First-principles data

Q: What does MACE-MPA-0 (machine-learned potential) give for TiZrBa₂O₆ (space group Pmm2, No. 25)?
A: The volume per atom is 14.5 A^3/atom.